First-principles data

Calculations on Li2 Mo1 O6 Zr1 in R-3, No. 148 with MACE-MPA-0 (machine-learned potential) (remark: without LO-TO splitting) yield a top zone-centre optical mode of 843 1/cm.
With PBEsol, we obtain for RuNiSi2 in P21 (remark: without LO-TO splitting) a top zone-centre optical mode of 442 1/cm.